Computed values

crystal & system & functional & remark & result \\
\hline
CH2NH2* fragmentation step giving CH2* + NH2* on an Mo(111) slab & - & harmonic transition-state theory on RPBE//rev-vdW-DF2 & - & log10 of the forward rate coefficient in s⁻¹ at 200 °C 6.0; log10 of the forward rate coefficient in s⁻¹ at 300 °C 7.4; log10 of the forward rate coefficient in s⁻¹ at 400 °C 8.3; common logarithm of the rate constant of the back reaction in s⁻¹ per site, at 300 °C and unit coverages -1.1 \\
reaction Rh(acac)(CO)2* + H* → Rh(CO)2* + Hacac* on Rh(111) precovered with 10.2 H per nm² & 1.57 nm² cell, Hacac: acetylacetone (enol), acac: acetylacetonate & harmonic transition-state theory on optB88-vdW//rev-vdW-DF2 & the same calculation in rev-vdW-DF2 missed its lab check on clean surfaces' barriers; the barrier may be too low, as DFT didn't follow the whole path; DFT didn't follow the whole path; may be too fast, as any rise to the separated fragments isn't counted & log10 of the forward rate coefficient in s⁻¹ per surface site at 200 °C, for unit coverages of the reactants -6.6; log10 of the forward rate coefficient in s⁻¹ per surface site at 300 °C, for unit coverages of the reactants -3.1; log10 of the forward rate coefficient in s⁻¹ per surface site at 400 °C, for unit coverages of the reactants -0.8 \\
CH2C(O)CHCO(a) → CHC(O)CHCO(a) + H(a) on the Ru(10-11) facet & - & harmonic transition-state theory on RPBE//rev-vdW-DF2 & - & log10 of the forward rate coefficient in s⁻¹ at 200 °C 5.7; log10 of the forward rate coefficient in s⁻¹ at 300 °C 7.1; log10 of the forward rate coefficient in s⁻¹ at 400 °C 8.0; common logarithm of the rate constant of the back reaction in s⁻¹ per site, at 300 °C and unit coverages 7.0 \\